Calculated properties

1. (ClO₂)RuF₆ (#13): r²SCAN+rVV10 enthalpy of formation -1.34 eV atom⁻¹
2. RaPuCl6 (R-3): r²SCAN+rVV10 enthalpy of formation -2.41 eV atom⁻¹
3. MgMn₂S₄ (#74): r2SCAN meta-GGA enthalpy of formation -1.09 eV atom⁻¹
4. SrAuGa (#194): r2SCAN meta-GGA enthalpy of formation -0.70 eV atom⁻¹